Simulation summary

Compound & Symmetry & Case & Method & Remark & Electron affinity [eV] \\
\hline
Sr$_{2}$PbSnO$_{6}$ & P2$_{1}$/c & (010) surface plane, 8.8 Å thin film & GGA-PBEsol & - & 5.12 \\
FeTa$_{2}$O$_{6}$ & C2/m & (010) surface plane, 5.6 Å thin film & r²SCAN & - & 2.74 \\
GaSeF & Pnnm & sheet, 1-layer slab & HSE06+D3 & - & 4.17 \\
In$_{4}$AlP$_{2}$As$_{3}$ & Cm & (010) surface plane, 6.3 Å thin film & DFT-LDA & - & 4.74 \\
Cd$_{3}$SnSe$_{4}$ & I$\bar{4}$2m & (100) surface plane, 6.2 Å thin film & HISS & - & 4.73 \\
CsCNSe & Pnma & (100) surface plane, 4.0 Å thin film & r²SCAN & - & 1.29 \\
ScBr3 & R-3 & sheet, 2 layers & rVV10 & - & 4.40 \\
CaCuAs & I4$_{1}$md & (110) surface plane, 7.2 Å thin film & HSE & - & 3.39 \\
InGa$_{5}$Se$_{5}$S & Cm & sheet, number of layers: 2 & DFT-LDA & doubtful & 4.20 \\
NaCoNi$_{2}$O$_{6}$ & C2/m & (100) surface plane, 9.3 Å thin film & HSE12s & - & 6.52 \\
MgCdHg3Te5 & Imm2 & (010) surface, 6.9 Å film & AM05 & - & 3.68 \\
PtS$_{2}$ & - & sheet & LAK & - & 4.60 \\